Computed values

Within HSE06 hybrid DFT, CoAs2O6(10-11) (P-31m, trigonal) (12.1 Å thick film) (remark: not the ground state) is found to have a computed band gap E_g of 3.84 eV. VNbO5(010) (P2_1/m, monoclinic) (7.4 Å thick film) was studied in r2SCAN meta-GGA, where its CBM depth below vacuum equals 5.03 eV. A neutral potassium-on-silver antisite defect in Ag3KRb2Sb2 (R-3m, rhombohedral) (32-site supercell) was studied in r2SCANh, where its computed width of the largest electronic gap close to E_F equals 0.997 eV and its computed energy gap between occupied and unoccupied states equals 0.997 eV. A neutral germanium-on-silicon antisite defect in MoGeSi (P4/nmm, tetragonal) (24-site supercell) was studied in r2SCAN meta-GGA, where its mean radial displacement of the defect's first coordination shell (positive outward) equals 0.023 Å and its maximum host-atom displacement Δr_max equals 0.024 Å. Within r2SCAN meta-GGA, Pt substituting for Co in MnCo2Sn (Fm-3m) (1 in 16) (remark: doubtful) is found to have a total spin magnetic moment of the cell of 42.12 Bohr magnetons. A (110) film of Ba2CaTeO6 (about 12 Å thick, with S for the outermost O) was studied in DFT (PBEsol), where its average nearest-neighbor distance equals 2.158 Å, its distance between the outermost atomic planes equals 13.00 Å and its nearest-neighbour distance from a substitution site to the rest of the slab equals 2.768 Å. Te substituting for Sb (site 3 of 3) in Ga7As2Sb5 (I-4m2) (1 in 10) was studied in MS1, where its computed energy gap between occupied and unoccupied states equals 0.000 eV. Within r2SCAN+SOC, MoW4Nb(11-20) (P3m1, trigonal) (9.0 Å thick film) is found to have a computed band gap E_g of 0.00 eV. Within HSE06 hybrid DFT, Co7AlSi8 (P1, triclinic) (middle dopant–dopant configuration) (remark: doubtful: it includes the strain energy of another functional's geometry) is found to have a defect–defect interaction energy (negative if attractive) of 0.041 eV. Within DFT (PBEsol), Al6WTi (C2/m, monoclinic) is found to have a density of states within about 0.4 eV of the Fermi energy of 0.307 states/eV per atom. Within PET-OMat-S (machine-learned potential), Al3Tm(111) (Pm-3m, cubic) (7.2 Å thick film) is found to have a specific surface energy of 1.06 J/m2. Within HSE06 hybrid DFT, Zn2AgLa(001) (Pnma, orthorhombic) (15.3 Å thick film) is found to have a work function of 2.81 eV. Within v2-sregTM, Pd2LaMgGe2(10-10) (P-3m1, trigonal) (15.0 Å thick film) is found to have a density of states within about 0.2 eV of the Fermi energy of 0.566 states/eV per atom. PbAt2 (R-3m, rhombohedral) was studied in r2SCAN+rVV10, where its cell volume per atom equals 44.9 A^3/atom. Ir5Ru (Cmmm, orthorhombic) was studied in r2SCAN meta-GGA, where its density of states within about 0.2 eV of the Fermi energy equals 0.833 states/eV per atom. Within r2SCAN meta-GGA, P substituting for S (next to 4 Zn) in MgZn2S3 (P31m) (1 in 18) is found to have a ΔE_sub of 2.73 eV. Si substituting for Ga (4-fold site) in Ga4VO8 (C2/m) (1 in 8) was studied in r2SCAN+rVV10, where its total spin magnetic moment of the cell equals 3 Bohr magnetons and its highest spin magnetic moment among all atomic sites equals 1.235 Bohr magnetons. Within DFT (PBEsol), nickel replacing vanadium in V2MgO4 (I4_1/amd, tetragonal) (1/8 substitution) is found to have a density of states within about 0.4 eV of the Fermi energy of 0.594 states/eV per atom, a spin polarisation near the Fermi level of -5.79 %, a total spin magnetic moment of the cell of 0.325 Bohr magnetons and a highest spin magnetic moment among all atomic sites of 1.413 Bohr magnetons. InAgBaP2(100) (C2/m, monoclinic) (12.9 Å thick film) was studied in HSE06 hybrid DFT, where its valence band maximum below the vacuum level equals 3.84 eV. Within r2SCAN meta-GGA, iridium replacing nickel in NiPt2Fe (P4/mmm, tetragonal) (1/8 substitution) is found to have a ΔE_sub of 0.61 eV. A slab model of the (110) surface of Ni4CoFe5 (thickness ≈ 8 Å, indexed as {310} in the underlying tetragonal cell, Pd substituted for the outermost Fe) was studied in HSE06 hybrid DFT, where its net spin moment equals 1.79 μB/atom. A neutral hafnium-on-chromium antisite defect in Cr4TiHf (F-43m, cubic) (24-atom supercell, referenced to the pure elements) was studied in DFT (PBEsol), where its formation energy equals 1.61 eV. Within r2SCAN meta-GGA, Al4CuAgNi (Pm, monoclinic) is found to have a density of states within about 0.4 eV of the Fermi energy of 0.331 states/eV per atom. Zirconium replacing indium in InNb3 (Pm-3n, cubic) (1/8 substitution) was studied in mBEEF, where its density of states within about 0.4 eV of the Fermi energy equals 1.140 states/eV per atom. Within r2SCAN+rVV10, Ta2TiGe3Si3(001) (C2, monoclinic) (13.3 Å thick film) is found to have a work function of 4.33 eV. Within r2SCAN meta-GGA, Cu3SbTe4(010) (Pmn2_1, orthorhombic) (14.6 Å thick film) is found to have a specific surface energy of 0.26 J/m2. A neutral vacancy on the hafnium sublattice (site 2 of 2) in Ir12Hf3Sc (P4/mmm, tetragonal) (32-atom supercell, referenced to the pure elements) was studied in r2SCAN meta-GGA, where its formation energy equals 5.96 eV. Ni12Pt2MoCr (Cmmm, orthorhombic) was studied in HSE06 hybrid DFT (remark: doubtful: it includes the strain energy of another functional's geometry), where its enthalpy of mixing ΔH_mix from the Fmmm end members CrPtNi6 and MoPtNi6 equals -61.55 meV atom⁻¹. Within optPBE-vdW, magnesium replacing silicon in SrSi2-type BaSi2 (1/16 substitution) (remark: doubtful: it includes the strain energy of another functional's geometry) is found to have a ΔE_sub of 0.40 eV. LaMgNO(100) (Pca2_1, orthorhombic) (14.2 Å thick film) was studied in HSE06 hybrid DFT, where its computed direct gap E_g,dir equals 2.440 eV. Within HSE12, manganese replacing nickel (site 4 of 4) in Ni2IrRu4 (P3m1, trigonal) (Mn doping level: 25%) is found to have a density of states within about 0.4 eV of the Fermi energy of 0.566 states/eV per atom. Sb substituting for Pb in HPb2PF10 (P-1) (1 in 4) was studied in HSE06 hybrid DFT (remark: doubtful: it includes the strain energy of another functional's geometry), where its ΔE_sub equals 2.79 eV.